First-principles data

DFT-PBE gives WVF6Cl2 (space group Fm-3m) a total magnetic moment per atom of 0.30 Bohr magnetons per atom. PBE+U predicts that Ba₂MnGe₂O₈ (space group P4bm, tetragonal) has a total magnetic moment per atom of 0.23 Bohr magnetons per atom. optB88-vdW gives IrCo (space group R-3m, rhombohedral) (uniaxially strained by -1.2% along [0001]) a total magnetic moment per atom of 0.00 Bohr magnetons per atom. PBE+U predicts that Rb₂TlCr₃F₁₂ (space group R-3m, rhombohedral) has a total magnetic moment per atom of 0.50 Bohr magnetons per atom. DFT (r2SCAN) predicts that Ba₂YV₃O₈ (space group Cmmm, orthorhombic) has a total magnetic moment per atom of 0.43 Bohr magnetons per atom. DFT-PBEsol predicts that crednerite CuMnO₂ (applied [001]–[010] shear of +1.8%) (remark: not the ground state) has a total magnetic moment per atom of 1.00 Bohr magnetons per atom. PBE+U gives CaMn4BiO7 (space group C2) a total magnetic moment per atom of 0.00 Bohr magnetons per atom. DFT (r2SCAN) predicts that YGeVO₅ (space group P-1, triclinic) has a total magnetic moment per atom of 0.25 Bohr magnetons per atom. DFT (r2SCAN) gives iron palladium (FePd) (space group P6₃/mmc, hexagonal) a total magnetic moment per atom of 1.68 Bohr magnetons per atom. In experiments on FePd (disordered fcc, Fm-3m), the saturation moment per atom is 1.5 μB (298 K, atomically disordered). DFT-PBE gives L21 TmAu₂In a total magnetic moment per atom of 0.34 Bohr magnetons per atom. DFT-PBEsol predicts that LiGaVS₄ (space group Imma, orthorhombic) ((100) biaxial strain, ε = +1%) has a total magnetic moment per atom of 0.14 Bohr magnetons per atom. r2SCAN+rVV10 gives CoPtNi₂ (space group Pmmm, orthorhombic) a total magnetic moment per atom of 0.96 Bohr magnetons per atom. PW91 predicts that Fe₃AlH (space group Pm-3m, cubic) ((111)-layered antiferromagnetic order) has a total magnetic moment per atom of 0.00 Bohr magnetons per atom. DFT-PBE predicts that CuAlCr₄S₈ (space group F-43m, cubic) (uniaxially strained by -1% along [111]) has a total magnetic moment per atom of 0.86 Bohr magnetons per atom. DFT-PBE predicts that CuNi (space group P-6m2, hexagonal) (at a pressure of 2.5 GPa) (remark: doubtful) has a total magnetic moment per atom of 0.07 Bohr magnetons per atom. DFT-PBEsol gives MgMn (space group Pm-3m, cubic) (remark: not the ground state) a total magnetic moment per atom of 1.71 Bohr magnetons per atom.